1. TiAu4 [I4/m], +1.5% uniaxial strain along [100], other dimensions held: r²SCAN+SOC density of electronic states g(E) within roughly 0.2 eV on either side of the Fermi level 0.619 states/eV per atom
2. hexagonal YAl2 (yttrium dialuminide) [P6/mmm, No. 191], (0001) biaxial strain, ε = -2%: DFT-PBEsol density of electronic states g(E) within roughly 0.2 eV on either side of the Fermi level 0.406 states/eV per atom, ⟨v_F⟩ 5.948 10⁵ m/s, mean biaxial stress (tension positive) -3.419 GPa
3. tetragonal Mg3Ti4Al [P4/mmm, No. 123]: optB86b-vdW density of electronic states g(E) within roughly 0.2 eV on either side of the Fermi level 0.896 states/eV per atom
4. tetragonal Rh2MgIn [P4/mmm, No. 123]: DFT-HSE06 density of electronic states g(E) within roughly 0.2 eV on either side of the Fermi level 0.269 states/eV per atom, ⟨v_F⟩ 7.715 10⁵ m/s, shear modulus (VRH average) 82.56 GPa, VRH-averaged elastic modulus E 208.9 GPa, elastic modulus C11 239.8 GPa, elastic modulus C12 102.7 GPa
5. FeRh2In [P4/mmm]: r²SCAN+rVV10 density of electronic states g(E) within roughly 0.2 eV on either side of the Fermi level 0.567 states/eV per atom, ⟨v_F⟩ 3.419 10⁵ m/s, spin polarisation near the Fermi level -43.13 %, highest spin magnetic moment among all atomic sites 3.473 Bohr magnetons
6. cubic Re2CoGa [F-43m, No. 216]: PBEsol+SOC density of electronic states g(E) within roughly 0.2 eV on either side of the Fermi level 0.475 states/eV per atom, highest spin magnetic moment among all atomic sites 1.312 Bohr magnetons, largest orbital moment magnitude on any atom 0.075 Bohr magnetons
7. cubic Zr3SnH [Pm-3m, No. 221]: r²SCAN+SOC density of electronic states g(E) within roughly 0.2 eV on either side of the Fermi level 1.010 states/eV per atom
8. trigonal Rh2In2Sn [P-3m1, No. 164], (0001) biaxial strain, ε = -1.5%: DFT-PBEsol density of electronic states g(E) within roughly 0.2 eV on either side of the Fermi level 0.414 states/eV per atom, elastic strain energy 6.484 meV/atom, mean biaxial stress (tension positive) -3.686 GPa
9. monoclinic InAlSb2 [P2/m, No. 10]: DFT-r2SCAN density of electronic states g(E) within roughly 0.2 eV on either side of the Fermi level 0.478 states/eV per atom, ⟨v_F⟩ 8.365 10⁵ m/s
10. tetragonal Nb2Pt [I4/mcm, No. 140]: DFT-HSE06 density of electronic states g(E) within roughly 0.2 eV on either side of the Fermi level 0.659 states/eV per atom, shear modulus (VRH average) 105.7 GPa, VRH-averaged elastic modulus E 275.5 GPa, elastic modulus C11 371.3 GPa, elastic modulus C12 185.6 GPa, elastic modulus C13 130.0 GPa
11. ZrIrAuZn [I-4m2]: DFT-r2SCAN density of electronic states g(E) within roughly 0.2 eV on either side of the Fermi level 0.279 states/eV per atom, ⟨v_F⟩ 2.955 10⁵ m/s, ω_p (basal plane) 1.800 eV, direction-averaged resistivity scaling figure of merit (ρ_0λ) 70.01 10⁻¹⁶ Ω m²
12. triclinic ZrAuBr6 [P-1, No. 2]: r²SCAN+rVV10+SOC density of electronic states g(E) within roughly 0.2 eV on either side of the Fermi level 0.562 states/eV per atom
13. tetragonal HfNb2N [P4/nmm, No. 129], ε_biax = +3% in the (001) plane, all other strains zero: DFT-PBEsol (remark: doubtful: the average over energy may be far from the value at the Fermi level itself, and can even change the other way) density of electronic states g(E) within roughly 0.2 eV on either side of the Fermi level 0.730 states/eV per atom
14. cubic LuNi4In [F-43m, No. 216]: DFT-PBEsol density of electronic states g(E) within roughly 0.2 eV on either side of the Fermi level 0.755 states/eV per atom
15. tetragonal HfTiAu2 [P4mm, No. 99]: DFT-HSE06 density of electronic states g(E) within roughly 0.2 eV on either side of the Fermi level 0.401 states/eV per atom, ⟨v_F⟩ 5.502 10⁵ m/s
16. Ga3AlN2As2 [Cm]: DFT (LDA) density of electronic states g(E) within roughly 0.2 eV on either side of the Fermi level 0.132 states/eV per atom
17. tetragonal SrInN [P4/nmm, No. 129]: r²SCAN+SOC density of electronic states g(E) within roughly 0.2 eV on either side of the Fermi level 0.163 states/eV per atom
18. rock-salt titanium(IV) carbide [Fm-3m, No. 225], under uniaxial strain of +1.5% in the [001] direction, other dimensions fixed: DFT-r2SCAN density of electronic states g(E) within roughly 0.2 eV on either side of the Fermi level 0.128 states/eV per atom, free-carrier plasma energy averaged over all directions 3.800 eV, ω_p (basal plane) 3.800 eV, unscreened plasma frequency along c 3.801 eV, direction-averaged resistivity scaling figure of merit (ρ_0λ) 23.48 10⁻¹⁶ Ω m², (ρλ)_ab 23.38 10⁻¹⁶ Ω m²
19. orthorhombic PdNi2AgSn2 [Cmmm, No. 65]: DFT-r2SCAN density of electronic states g(E) within roughly 0.2 eV on either side of the Fermi level 0.486 states/eV per atom
20. tetragonal MgAu2Sn [P4/mmm, No. 123]: DFT-HSE06 density of electronic states g(E) within roughly 0.2 eV on either side of the Fermi level 0.310 states/eV per atom
21. orthorhombic CoGe (cobalt monogermanide) [Pnma, No. 62], ε_biax = -3% in the (010) plane, all other strains zero: DFT (LDA) density of electronic states g(E) within roughly 0.2 eV on either side of the Fermi level 0.776 states/eV per atom
22. orthorhombic MoAu3 [Pmmn, No. 59]: r²SCAN-L density of electronic states g(E) within roughly 0.2 eV on either side of the Fermi level 0.886 states/eV per atom, spin polarisation near the Fermi level 51.55 %, highest spin magnetic moment among all atomic sites 1.108 Bohr magnetons
23. rhombohedral BaSrPdAl [R3m, No. 160]: rev-vdW-DF2 density of electronic states g(E) within roughly 0.2 eV on either side of the Fermi level 0.958 states/eV per atom, ⟨v_F⟩ 3.134 10⁵ m/s
24. tetragonal PtNiSi [P4/nmm, No. 129]: vdW-DF-cx density of electronic states g(E) within roughly 0.2 eV on either side of the Fermi level 0.116 states/eV per atom
25. delta-hafnium(III) nitride, [110], [001] shear strain component = +5.4%: optB88-vdW density of electronic states g(E) within roughly 0.2 eV on either side of the Fermi level 0.294 states/eV per atom, ⟨v_F⟩ 10.81 10⁵ m/s, shear stress σ_s 6.491 GPa
26. YPd2B2C [I4/mmm]: r²SCAN-L density of electronic states g(E) within roughly 0.2 eV on either side of the Fermi level 0.466 states/eV per atom
27. cubic ScMoCr4 [F-43m, No. 216]: DFT-r2SCAN density of electronic states g(E) within roughly 0.2 eV on either side of the Fermi level 0.592 states/eV per atom
28. LaNb2Ru3 [P4/mmm], +1.6% biaxial strain in the (100) plane: DFT-HSE06 density of electronic states g(E) within roughly 0.2 eV on either side of the Fermi level 0.527 states/eV per atom, elastic strain energy 10.37 meV/atom, mean biaxial stress (tension positive) 5.662 GPa
29. HfTiNi2Ge4 [P4mm], at 10 GPa: DFT-r2SCAN density of electronic states g(E) within roughly 0.2 eV on either side of the Fermi level 0.617 states/eV per atom
30. Cd4SSe2Te [P4/mmm]: DFT-PBEsol density of electronic states g(E) within roughly 0.2 eV on either side of the Fermi level 0.206 states/eV per atom
31. trigonal LiMn3S4F2 [P-3m1, No. 164]: r²SCAN+rVV10 density of electronic states g(E) within roughly 0.2 eV on either side of the Fermi level 0.265 states/eV per atom, spin polarisation near the Fermi level 93.06 %, highest spin magnetic moment among all atomic sites 4.167 Bohr magnetons
32. MgPd2Cd3 [P6/mmm]: r²SCAN+SOC density of electronic states g(E) within roughly 0.2 eV on either side of the Fermi level 0.377 states/eV per atom